Simulation summary

HSE06 gives the Ta<sub>Hf</sub>-Mg<sub>Hf</sub> associate in hafnium oxide (HfO<sub>2</sub>) (No. 29) (charge -2, spin 1/2, about C1 symmetry, nucleus: Mg with 6 O at 2.12 to 2.30 Å, part of the defect, 3.65 Å from the atom with the most spin) (remark: the electron may be partly the host's own; the isotropic part lacks core polarization) an isotropic HFCC of magnesium-25 of -0.23 MHz and an axial component b of the ²⁵Mg hyperfine tensor (A<sub>∥</sub> = A<sub>iso</sub> + 2b) of -0.09 MHz.

DD-PBE0 on HSE06 geometries gives Hf on Mg's site in MgO (Fm-3m) (charge +1, spin 1/2, about D4h symmetry, nucleus: Mg with 6 O at 2.08 to 2.14 Å, 3.02 Å from the atom with the most spin, mean of 4 alike) (remark: the isotropic part lacks core polarization) an isotropic HFCC of magnesium-25 of 0.83 MHz and an axial component b of the ²⁵Mg hyperfine tensor (A<sub>∥</sub> = A<sub>iso</sub> + 2b) of -0.18 MHz.

r2SCAN on HSE06 geometries gives the Mg<sub>Hf</sub>-F<sub>O</sub> associate in HZO (HfZrO<sub>4</sub>) (No. 7) (polar orthorhombic phase, Hf and Zr in alternate (001) planes, charge 0, spin 1/2, on the O site with 1 Hf and 2 Zr at a mean 2.11 Å, about C1 symmetry, nucleus: Mg with 6 O at 2.09 to 2.34 Å and 1 F at 2.28 Å, part of the defect, 2.1 Å from the atom with the most spin) (remark: this charge is never the stable one; the isotropic part lacks core polarization) an isotropic HFCC of magnesium-25 of 2.85 MHz and an axial component b of the ²⁵Mg hyperfine tensor (A<sub>∥</sub> = A<sub>iso</sub> + 2b) of -0.17 MHz.

PBEsol on HSE06 geometries gives the Mg<sub>B</sub>-C<sub>B</sub> associate in hexagonal boron nitride (at the measured lattice, charge -1, spin 1/2, about C1 symmetry, nucleus: Mg with 4 N at 1.88 to 2.23 Å, part of the defect, 2.75 Å from the atom with the most spin) (remark: this charge is never the stable one; the isotropic part lacks core polarization) an isotropic HFCC of magnesium-25 of -5.72 MHz and an axial component b of the ²⁵Mg hyperfine tensor (A<sub>∥</sub> = A<sub>iso</sub> + 2b) of -0.59 MHz.

r2SCAN on HSE06 geometries gives the Zn<sub>Al</sub>-Mg<sub>Al</sub> associate in alpha-alumina (No. 167) (charge 0, spin 1, about C1 symmetry, nucleus: Mg with 6 O at 1.93 to 2.07 Å, part of the defect, 1.99 Å from the atom with the most spin) (remark: the isotropic part lacks core polarization) an isotropic HFCC of magnesium-25 of 1.46 MHz and an axial component b of the ²⁵Mg hyperfine tensor (A<sub>∥</sub> = A<sub>iso</sub> + 2b) of 0.10 MHz.

HSE06 gives the O<sub>N</sub>-Mg<sub>Al</sub> associate in 2H-aluminum nitride (charge +1, spin 1/2, about Cs symmetry, nucleus: Mg with 3 N at 1.98 to 2.21 Å and 1 O at 2.02 Å, part of the defect, 2.21 Å from the atom with the most spin) (remark: the isotropic part lacks core polarization) an isotropic HFCC of magnesium-25 of 10.4 MHz and an axial component b of the ²⁵Mg hyperfine tensor (A<sub>∥</sub> = A<sub>iso</sub> + 2b) of -2.04 MHz.

HSE06 predicts that the Mg<sub>Si</sub>-Al<sub>Si</sub> associate in 4H-silicon carbide (4H polytype, charge -1, spin 1, on the hexagonal site of Si and the quasi-cubic site of Si, about Cs symmetry, nucleus: Mg with 4 C at 2.06 to 2.15 Å, part of the defect, 2.13 Å from the atom with the most spin) (remark: the isotropic part lacks core polarization) has an isotropic HFCC of magnesium-25 of 5.37 MHz and an axial component b of the ²⁵Mg hyperfine tensor (A<sub>∥</sub> = A<sub>iso</sub> + 2b) of 1.80 MHz.

DD-PBE0 on HSE06 geometries gives the Mg<sub>Ga</sub>-Li<sub>Ga</sub> associate in hexagonal gallium nitride (charge -1, spin 1, about Cs symmetry, nucleus: Mg with 4 N at 2.02 to 2.05 Å, part of the defect, 2.04 Å from the atom with the most spin) (remark: the isotropic part lacks core polarization) an isotropic HFCC of magnesium-25 of 1.72 MHz and an axial component b of the ²⁵Mg hyperfine tensor (A<sub>∥</sub> = A<sub>iso</sub> + 2b) of -0.37 MHz.